First-principles data

r2SCAN+rVV10 run on amorphous hydrogenated silicon with 10 at.% hydrogen content (simulated as H12Si108), reaction Si-H + NH3 → Si-NH2 + H2 of one molecule with one Si-H bond, attack on Si at one representative 1.5 Å bond, its nearest-neighbour distances being 1.50 Å to H and 2.30, 2.32 and 2.32 Å to Si, with the outgoing H attached to 1 Si (remark: not checked against measurements; a learned potential made the glass; other bonds change too; some cells of the glass have a lower form) finished: energy of the molecule beside the bond before it reacts (relative to the free gas and the empty glass) = -0.49 eV
DFT-HSE06 run on near-interfacial V_O center in the Al2O3 (amorphous)/β-Ga2O3(-201) stack, β-Ga2O3, d = 6.0 Å from interface 1 (remark: one site in one model; a metastable level; this method missed its lab check) finished: transition level above valence band of β-Ga2O3 (+2/+1) = 3.59 eV, transition level above valence band of β-Ga2O3 (+1/0) = 2.85 eV
PBEsol on HSE06 geometries run on diamond-cubic germanium, Cu on a lattice site (Cu_Ge), at the measured lattice, charge -2, spin 1/2, about Cs symmetry, nucleus: Ge with 1 Cu at 2.35 Å and 3 Ge at 2.44 to 2.46 Å, with the most spin (remark: probably depends on the cell's size; sensitive to the k-mesh) finished: net spin on the atom (in its Voronoi cell) = 0.116 electrons
r2SCAN on HSE06 geometries run on hafnium oxide (HfO2) (space group Pca2_1), Mg–Ta defect pair (Mg_Hf–Ta_Hf), charge 0, spin 1/2, about C1 symmetry, nucleus: O with 3 Hf at 2.05 to 2.15 Å, 2.76 Å from the atom with the most spin (remark: this charge is never the stable one; the electron may be partly the host's own) finished: quadrupole coupling eQVzz/h of ¹⁷O = 2.20 MHz, net spin on the atom (in its Voronoi cell) = 0.026 electrons
transition-state theory on r2SCAN+rVV10 run on amorphous SiOₓ with x = 1.5 (modelled as Si44O66), reaction Si-O + NH3 → Si-NH2 + H-O of one molecule with one Si-O bond, at one 1.63 Å bond picked as typical, with the attacked Si bonded to 4 O, and the leaving O to 2 Si at an angle of 156° to the bond (remark: not checked against measurements; the glass is a bond-switching model; no tunnelling or back reaction) finished: log10 of the prefactor in s⁻¹ (including the zero-point term, 900 °C) = 11.5
DFT-r2SCAN run on amorphous indium gallium zinc oxide with an atomic ratio of In:Ga:Zn = 1:3:6, O atom (bonded to 2 Ga and 2 Zn; to 2 Ga and 1 Zn without the defect; 2.85 Å from the defect) at interstitial H (charge -1; as H on metal; nearest metals Zn at 1.6 Å, Zn at 1.9 Å, Zn at 2.7 Å, Ga at 2.9 Å and Zn at 3.3 Å) (remark: such values missed their lab check; a learned potential made the glass; usually not the lowest form at this charge; includes a lasting rearrangement of the glass; the sign means little, as η is near 1) finished: quadrupole coupling C_Q of ¹⁷O = 2.81 MHz, field-gradient asymmetry η = 0.99
DFT-r2SCAN run on amorphous indium gallium zinc oxide with an atomic ratio of In:Ga:Zn = 5:1:6, In atom (with a share of the trapped electrons; neighbours O at 2.25, 2.26, 2.34, 2.34 and 2.43 Å; nearest metal Zn at 2.97 Å; 2.41 Å from the defect) at interstitial H (charge -1; as a hydroxyl; nearest metals Zn at 2.4 Å, In at 2.4 Å, Zn at 2.4 Å, In at 2.5 Å and Zn at 2.9 Å) (remark: such values missed their lab check, which had only other elements; a learned potential made the glass; the structure isn't a minimum in HSE06; it may ionize in a larger cell; metals trap two of the electrons, and in HSE06 such forms are almost never as stable as charge +1) finished: quadrupole coupling C_Q of ¹¹⁵In = -160 MHz, field-gradient asymmetry η = 0.26
rev-vdW-DF2 run on reaction MoH2Cp2* → MoH2(cyclo[CCHCHCHCH])(Cp)* + H* on Mo(110) precovered with 11.4 O per nm², slab cell with a surface area of 1.75 nm² (remark: the layer has a lower arrangement that the search missed; the barrier may be far too high, as the path may not begin at the reactant's lowest pose) finished: magnitude of the transition state's imaginary frequency (rigid slab) = 914 cm-1, net Bader charge on the adsorbate in the transition state = -0.69 e, zero-point correction to the forward barrier = -0.16 eV
optB86b-vdW run on antiparallel bilayer of GaSe-type AlS on PtS2 sliding from AbC AccA to AbC BaaB stacking, site order bottom to top, uppercase = anion, coherently strained layers (remark: not checked against measurements; this method probably binds layers somewhat too strongly) finished: interlayer binding energy (in AbC AccA stacking) = 20.94 meV/Å², sliding barrier (out of AbC AccA stacking) = 18.16 meV per unit cell, sliding barrier per area (out of AbC AccA stacking) = 1.662 meV/Å², sliding barrier (out of AbC BaaB stacking) = 14.65 meV per unit cell
binary-encounter-Bethe (BEB) theory on G0W0 levels//ωB97X-D3(BJ) run on gaseous AlH2(nBu), name: butyldihydridoaluminium (remark: not checked against measurements) finished: electron energy at the peak of the ionization cross section = 67 eV
RPBE run on single oxygen atom on the (0001) face of hafnium (remark: the same calculation in r2SCAN+rVV10 missed its lab check on barriers; the program warned about an electronic state; the slab's magnetism may be an artefact) finished: hopping diffusion barrier in the easiest direction = 0.779 eV
transition-state theory on HSE06-D3(BJ) on r2SCAN+rVV10 geometries run on lone F atom on freestanding monolayer h-BN hosting a 21.8° tilt boundary of 5–7 rings with homonuclear N–N bonds, relaxed defect not equivalent on both faces, the upper face chosen by convention (remark: not checked against measurements; bonds of the sheet break open; the atom probably desorbs more easily than it passes; rough, by a factor of ten or more; no tunnelling) finished: log10 of the rate of crossing the barrier through the sheet in s⁻¹ (from where it lands from above, 25 °C) = -59.0, log10 of the rate of crossing the barrier through the sheet in s⁻¹ (from where it lands from above, 400 °C) = -19.1
r2SCAN+rVV10 run on dimerized Si(100) slab (2×1 reconstruction, one terminal H per dimer atom), loss peak (mostly the Si-H stretch of SiH bonded to three Si) in the infrared difference spectrum (after less before, reacting groups only, field normal to the surface, 20 cm-1 line width) of the step Si-H* + B2H6 → Si-B2H5* + H2, 1.2 nm² per periodic cell (remark: the product may have lower forms) finished: harmonic wavenumber = 2156 cm-1
r2SCAN-D4//ωB97X-D3(BJ) run on the gas-phase ligand exchange SiHF3 + BH3 → SiH2F2 + BH2F (remark: not checked against measurements) finished: activation enthalpy at 298 K (from separated reactants, singlet path) = 44.4 kJ/mol
r2SCAN on HSE06 geometries run on zincblende boron nitride, antisite B on the N sublattice (B_N), charge +1, spin 1/2, about Cs symmetry, nucleus: B with 3 N at 1.52 to 1.54 Å and 1 B at 1.73 Å, 1.73 Å from the atom with the most spin (remark: the ground state is unsure; in a test radical the isotropic part was over 25% off the all-electron value) finished: isotropic ¹¹B hyperfine coupling a = 68.6 MHz, axial ¹¹B hyperfine coupling b (A∥ = a + 2b) = 23.0 MHz
r2SCAN ΔSCF on r2SCAN+rVV10 geometries run on hydroxylated monoclinic ZrO2(-111) surface (4.5 bridging OH/nm²), surface Zr atom (bonded to 7 O, and to O of the adsorbate; 1.2 Å below the adsorbate-free surface's top heavy atom) beside intact adsorbed tricarbonyl(1,3-cyclohexadiene)ruthenium, adsorbate coverage of 0.75 per nm² (remark: its lab check passed, but had no case like this; its calibration, in a metal, may not carry over; less sure for a transition metal in a compound) finished: core-level Zr 3d5/2 binding energy (from the vacuum level of the adsorbate-free surface, calibrated to one measured line) = 186.61 eV